DFT results

crystal	symmetry	case	theory	remark	defect–dislocation binding energy for q = 0, positive for attraction [eV]
SiC	P63mc	C on Si's site at the Si core of the basal 30° Shockley partial, 4H polytype, Burgers vector 1/3⟨1-100⟩, line along ⟨11-20⟩, glide plane (0001), core structure: glide set, with its core atoms paired along the line, one defect per 12.3 Å of line	DFT-r2SCAN	this method missed its lab check in Si	1.64